Q: What does r2SCAN-D4//ωB97X-D3(BJ) give for electron-impact dissociative attachment of SbOBr gas forming SbBr and O⁻ (remark: not checked against measurements)?
A: The reaction threshold energy from thermochemistry at 0 K is 2.98 eV.

Task: estimate the ωB97M-V//ωB97X-D3(BJ) result for the gas-phase DEA channel La(NH2)2 + e⁻ → La(NH2) + NH2⁻ (remark: not checked against measurements).
Answer: reaction threshold energy from thermochemistry at 0 K 3.12 eV